DFT results

| crystal | space group | system | method | remark | result |
|---|---|---|---|---|---|
| La2PbTiO6 | R-3, #148 | (0001) biaxial strain, ε = +1.2% | GGA-PBE | doubtful | electron effective mass 2.93 mₑ |
| Zn2SnGeO6 | R3, #146 | (10-10) biaxial strain, ε = +0.75% | rigid-ion Morse (force field) | - | volume 10.3 Å3/atom |
| CoPbH3 | Cmcm, #63 | +2.4% equibiaxial strain in (010), other strain components zero | r²SCAN+rVV10 | - | DOS near E_F (about ±0.2 eV) 0.453 states/eV per atom; total energy per atom referenced to zero strain 6.073 meV per atom; direction-averaged in-plane stress σ_ip (positive for tension) 3.495 GPa |
| W3MoSe8 | Pmm2 | +0.75% biaxial strain in the (010) plane | GFN1-xTB (tight binding) | - | electron effective mass 0.75 mₑ |
| TaV4WC6 | P-6 | +0.8% biaxial strain in the (0001) plane | PET-OMat-S (machine-learned potential) | - | total energy per atom referenced to zero strain 2.329 meV per atom; direction-averaged in-plane stress σ_ip (positive for tension) 4.712 GPa |
| TiTa | Cmmm, #65 | (001) biaxial strain, ε = +2% | SevenNet-0 (machine-learned potential) | - | lowest Γ-point phonon frequency excluding acoustic modes (imaginary reported as negative) 60.83 cm-1 |
| CuSbF2Br2 | Pmn21, #31 | in the unit cell of CuSbF2Cl2 | PBEsol0 | - | computed energy band gap 2.94 eV |
| Cd6S3Se2Te | P3m1, #156 | - | SevenNet-l3i5 (machine-learned potential) | - | arithmetic mean of the Voigt and Reuss shear moduli 13.86 GPa; E_VRH 37.81 GPa; c11 64.71 GPa; c12 39.23 GPa; c13 33.22 GPa; c33 75.59 GPa |
| Bi2S3 | - | ultrathin sheet | GGA-PBEsol | - | electron affinity 5.37 eV |
| ScMg2Se3F | P-6m2, #187 | (0001) biaxial strain, ε = +3% | GGA-PBEsol | - | a 3.902 Å; c lattice constant 10.01 Å; calculated density 4.399 g/cm^3; average nearest-neighbour interatomic distance 2.595 Å; smallest first-neighbour distance of scandium 2.253 Å; first-shell Sc bond distance (max.) 2.253 Å |
| W3MoS6Se2 | P3m1, #156 | +3% [11-20] uniaxial strain | PBE0 | - | computed energy band gap 1.61 eV |
| WCoAs8 | P-31c, #163 | - | GGA-PBE | - | net magnetic moment μ 0.00 μB per atom |
| sinoite (Si2N2O) | - | -1.2% [100] uniaxial strain | GGA-PBEsol | - | harmonic average of the effective mass of holes over crystal directions 2.284 mₑ |
| HfZrO4 | P-4m2, #115 | - | GW (G₀W₀@LDA) | - | computed minimum direct band gap 6.156 eV |
| HfZrS4 | - | ultrathin sheet | GGA-PBEsol | without LO-TO splitting | highest-frequency Γ mode without LO–TO splitting 335 cm-1 |
| 3R-CuInO2 | - | - | PET-MAD-S 1.6 (machine-learned potential) | - | bulk modulus B_0 134 GPa |